Calculated properties

r2SCAN-L run on Rh2Si (space group Pnma) finished: spin moment of Rh = 0.00 μB
r2SCAN0 run on Heusler Rh₂MnSn finished: spin moment of Rh = 0.54 μB, spin moment of Mn = 4.27 μB
LAK run on HfRh (space group #221) finished: spin moment of Rh = 0.00 μB
HSE run on tetragonal Heusler Rh₂FeSn finished: spin moment of Rh = 0.44 μB, spin moment of Fe = 3.62 μB